Calculated properties

Crystal, Symmetry, Method, Magnetic moment [μB per atom]
CaNiBN, "P4/nmm, no. 129", r2SCAN+rVV10, 0.00